According to r2SCAN, for its lowest face, Po2 Te1 [P3̄m1, #164] has a specific surface energy of 0.11 J m-2 and a work function of 4.46 eV.
According to r2SCAN+U, Cu2 O4 Ti1 [I4₁/amd, #141] has a bulk modulus of 105 GPa.
At the r2SCAN+rVV10 level, N3 Sr1 Zr2 [P3̄m1, #164] shows a density of 6.38 g/cm³, an energy above the convex hull of competing phases of -10 meV per atom, an atomisation energy per atom of 6.50 eV atom⁻¹ and a D(E_F) of 0.22 per eV per atom.
According to rev-vdW-DF2, Cd2P2Se6 [R-3] has a volume of 24.7 Å3/atom.
At the r2SCAN meta-GGA level, the (101) surface of YAlO [P4/nmm] shows a work function Φ of 2.63 eV.
According to r2SCAN+rVV10, Cs1 I8 In4 La1 [I4̄, #82] has a shear modulus μ of 6 GPa and a tensile modulus of 16 GPa.
According to r2SCAN meta-GGA, Nd7Cu8O16 [I4/mmm] has a density of 7.22 g/cm³, an energy above the convex hull of competing phases of 167 meV per atom and a D(E_F) of 0.17 per eV per atom.
According to r2SCAN meta-GGA, the (0001) facet of B2 Hf1 O6 Sr1 [R3̄, #148] has an E_surf of 0.89 J m-2.
At the r2SCAN meta-GGA level, the (010) facet of Mn1 O2 Zn1 [Pmn2₁, #31] shows an E_surf of 1.50 J m-2.
According to r2SCAN meta-GGA, the (110) facet of C3 Co2 Y2 [P4̄m2, #115] has a work function Φ of 3.44 eV.
At the r2SCAN meta-GGA level, the (134̄1) facet of C3 Lu3 Y1 [R3c, #161] (remark: may be polar) shows an E_surf of 1.63 J m-2.
At the r2SCAN meta-GGA level, Fe3 Mn15 Si7 V3 [R3, #146] shows a volume of 11.1 Å3/atom.
At the r2SCAN meta-GGA level, Co2 Ni2 Si5 Zn1 [P3̄m1, #164] (spin-orbit: if heavy) shows a r2SCAN logarithmically averaged phonon energy ħω_log, with the spin-orbit coupling correction if any of 25.1 meV and a r2SCAN λ⟨ω²⟩ with spin-orbit correction where applied of 187 meV².
At the r2SCAN+rVV10 level, the (110) surface of CsSmW2O8 [C2/c] (remark: 4f levels left out) shows an IP of 6.64 eV.
According to HSE06 hybrid DFT, Ir2 O6 Pb1 Sn1 [P6₃/m, #176] (temperature: 300) has a BTE-predicted c-direction phonon thermal conductivity κ_ph at 300 K in HSE06 of 2.61 W/(m K).
According to r2SCAN meta-GGA, Ca1 F4 Mn1 [I4₁/a, #88] has a volume of 12.9 Å3/atom.